Simulation summary

| compound | space group | case | method | remark | result |
|---|---|---|---|---|---|
| ZrZn3 | P63/mmc | (10-10) surface | RPBE | - | adsorption energy of H by RPBE -0.21 eV |
| ScPdSn | Pnma | (101) surface | RPBE | - | adsorption energy of H by RPBE -0.25 eV; adsorption energy of S by RPBE -2.03 eV; adsorption energy of H less that of S by RPBE 1.78 eV |
| LaNiAsO | P4/nmm | (110) surface | RPBE | - | adsorption energy of H by RPBE -0.28 eV; adsorption energy of S by RPBE -1.076 eV; adsorption energy of H less that of S by RPBE 0.80 eV |
| ordered Mg₀.₂₅Cd₀.₇₅Pd₃ | Im3̄m, no. 229 | (111) face | RPBE | - | adsorption energy of H by RPBE -0.39 eV; adsorption energy of O by RPBE 1.03 eV; adsorption energy of H less that of O by RPBE -1.42 eV |
| K₂SnS₂ | P2₁/c, no. 14 | (111̄) face | RPBE | relaxed again to a b axis 9% longer than its try's | adsorption energy of H by RPBE 0.98 eV |
| ZrNi₃Si₂ | C2/m, no. 12 | (113̄) face | RPBE | - | adsorption energy of H by RPBE -0.62 eV |
| Mn₇GaN₂ | Fm3̄m, no. 225 | (100) face, slab: large | RPBE | relaxed again into space group I4mm | adsorption energy of H by RPBE -0.49 eV; adsorption energy of N by RPBE -0.66 eV; adsorption energy of H less that of N by RPBE 0.17 eV |
| Lu₂Ni₂₁B₆ | Fm3̄m, no. 225 | (111) face | RPBE | - | adsorption energy of H by RPBE -0.56 eV |